r2SCAN run on TaZrLaSiOx glass (Ta:Zr:La:Si = 31:27:24:18) (remark: a learned potential made the glass) finished: total dielectric constant (electronic + ionic) = 18.0
r2SCAN run on Hf-Y-O-N glass (cation ratio Hf:Y = 79:21, N/(N+O) = 0.08) (remark: a learned potential made the glass) finished: total dielectric constant (electronic + ionic) = 20.2
r2SCAN+rVV10 run on As–Sb–Te–Se glass (10 at.% As, 30 at.% Sb, 42 at.% Te and 18 at.% Se) (remark: a learned potential made the glass) finished: material density = 5.596 g/cm^3, Young's modulus E = 21.1 GPa, mean coordination = 2.61, bond length (mean) = 2.779 Å, formation energy E_f = -0.0221 eV atom⁻¹
r2SCAN with HSE06's shift run on Ge–Se glass (47 at.% Ge and 53 at.% Se) (remark: a learned potential made the glass; this method failed a lab check: Tauc gap, between like materials) finished: theoretical optical band gap (Tauc) = 0.990 eV
r2SCAN+rVV10 run on Ga–As–S glass (28 at.% Ga, 36 at.% As and 36 at.% S) (remark: a learned potential made the glass) finished: material density = 4.064 g/cm^3, Young's modulus E = 42.5 GPa, mean coordination = 3.19, bond length (mean) = 2.383 Å, formation energy E_f = -0.365 eV atom⁻¹
r2SCAN run on InSnAlOx glass (In:Sn:Al = 41:37:22) (remark: a learned potential made the glass) finished: total dielectric constant (electronic + ionic) = 13.8
r2SCAN+rVV10 run on TaHfZrOx glass (Ta:Hf:Zr = 72:14:14) (remark: a learned potential made the glass) finished: material density = 7.710 g/cm^3, Young's modulus E = 117 GPa, ⟨CN_cation⟩ = 5.99, bond length (mean) = 2.018 Å, formation energy E_f = -3.19 eV atom⁻¹
r2SCAN with HSE06's shift run on amorphous Hf52Si28Nb20 oxide (remark: a learned potential made the glass) finished: theoretical optical band gap (Tauc) = 4.60 eV, RI at 633 nm = 1.893
a learned potential run on Ga–As–S glass (9 at.% Ga, 46 at.% As and 45 at.% S) finished: mass density ρm = 3.542 g/cm^3, atomic number density ρ0 = 38.66 atoms/nm³, mean coordination number ⟨r⟩ = 2.676
r2SCAN+rVV10 run on Si–C–N–O glass (26 at.% Si, 53 at.% C, 14 at.% N and 7 at.% O, ρ = 2.955 g/cm³) (remark: a learned potential made the glass) finished: Young's modulus E = 269 GPa, mean coordination = 3.43, bond length (mean) = 1.655 Å, formation energy E_f = -0.163 eV atom⁻¹, calculated pressure = 8.7 GPa
r2SCAN with HSE06's shift run on TiLaTeOx glass (Ti:La:Te = 19:10:71) (remark: a learned potential made the glass) finished: theoretical optical band gap (Tauc) = 3.53 eV, RI at 633 nm = 2.187
r2SCAN run on Ge–S glass (29 at.% Ge and 71 at.% S) (remark: a learned potential made the glass) finished: total dielectric constant (electronic + ionic) = 5.58
r2SCAN+rVV10 run on SrZrOx glass (Sr:Zr = 50:50) (remark: a learned potential made the glass) finished: material density = 4.847 g/cm^3, Young's modulus E = 83.2 GPa, ⟨CN_cation⟩ = 6.13, bond length (mean) = 2.344 Å, formation energy E_f = -3.46 eV atom⁻¹
r2SCAN+rVV10 run on Ge–Te–S glass (20 at.% Ge, 52 at.% Te and 28 at.% S) (remark: a learned potential made the glass) finished: material density = 4.608 g/cm^3, Young's modulus E = 19.3 GPa, mean coordination = 2.47, bond length (mean) = 2.515 Å, formation energy E_f = -0.0630 eV atom⁻¹
r2SCAN run on aluminum yttrium potassium oxide glass (Y/(Al+Y+K) = 0.12, K/(Al+Y+K) = 0.11) (remark: a learned potential made the glass) finished: total dielectric constant (electronic + ionic) = 8.05
r2SCAN run on amorphous Al39Ti36Nb25 oxide (remark: a learned potential made the glass) finished: total dielectric constant (electronic + ionic) = 18.5
r2SCAN with HSE06's shift run on Ge–As–Te glass (18 at.% Ge, 42 at.% As and 40 at.% Te) (remark: a learned potential made the glass; this method failed a lab check: Tauc gap, between like materials) finished: theoretical optical band gap (Tauc) = 0.700 eV
r2SCAN with HSE06's shift run on amorphous Nb68Ti32 oxide (remark: a learned potential made the glass) finished: theoretical optical band gap (Tauc) = 4.10 eV, RI at 633 nm = 2.241
r2SCAN run on LaTiSiOx glass (La:Ti:Si = 60:29:11) (remark: a learned potential made the glass) finished: total dielectric constant (electronic + ionic) = 23.2
r2SCAN+rVV10 run on HfZrYSiOx glass (Hf:Zr:Y:Si = 54:27:10:9) (remark: a learned potential made the glass) finished: material density = 7.354 g/cm^3, Young's modulus E = 135 GPa, ⟨CN_cation⟩ = 6.23, bond length (mean) = 2.107 Å, formation energy E_f = -3.66 eV atom⁻¹
r2SCAN+rVV10 run on amorphous Ge28Ga8Se64 (remark: a learned potential made the glass) finished: material density = 4.311 g/cm^3, Young's modulus E = 20.6 GPa, mean coordination = 2.79, bond length (mean) = 2.394 Å, formation energy E_f = -0.275 eV atom⁻¹
r2SCAN+rVV10 run on amorphous Si55H37N8 at 2.264 g/cm³ (remark: a learned potential made the glass) finished: Young's modulus E = 94.9 GPa, mean coordination = 3.88, bond length (mean) = 2.182 Å, formation energy E_f = 0.0443 eV atom⁻¹, calculated pressure = 7.1 GPa
r2SCAN with HSE06's shift run on Si-Ca-O-N glass (cation ratio Si:Ca = 93:7, N/(N+O) = 0.18) (remark: a learned potential made the glass) finished: theoretical optical band gap (Tauc) = 5.86 eV, RI at 633 nm = 1.576
r2SCAN+rVV10 run on amorphous Si23Ge6Sb6Te65 (remark: a learned potential made the glass) finished: material density = 4.752 g/cm^3, Young's modulus E = 18.8 GPa, mean coordination = 2.67, bond length (mean) = 2.605 Å, formation energy E_f = 0.0222 eV atom⁻¹